First-principles data

When a Cl atom (in Cl3H2HfO3Si; bonded to Si; one of 3 alike) of the adsorbed product of the step Hf-O-H* + SiCl4 → Hf-O-SiCl3* + HCl (earlier: HfCl4 binds at O-H and loses Cl as HCl, then H2O replaces the grafted group's Cl with OH, releasing HCl (three times)) on SiO2(101) (α-cristobalite, single SiOH: 4.9 nm⁻²) (adsorption density 0.61 nm⁻²) is calculated with r2SCAN+rVV10 (remark: the product may have lower forms), the length of the Cl–Si bond is 2.04 Å and the height h above the top non-H atom of the adsorbate-free slab is 1.7 Å. When a Cl atom (bonded to Si of the surface; one of 2 alike) of reacted Cl2 (split into 2 × Cl (on Si)) on bare Si(100) p(2×2) surface with tilted dimers (adsorption density 0.85 nm⁻²) is calculated with r2SCAN+rVV10 (remark: other products may be lower), the bond length between adsorbate Cl and surface Si is 2.07 Å and the height h above the top non-H atom of the adsorbate-free slab is 1.6 Å.